DFT results

HfTaTeSSe2 (C2/m) was studied in PET-MAD-S 1.6 (machine-learned potential) (remark: doubtful: it includes the strain energy of another functional's geometry), where its ΔE_mix vs. P2/m HfTaS2Se2 and P2/m HfTaTe2Se2 equals 7.821 meV atom⁻¹.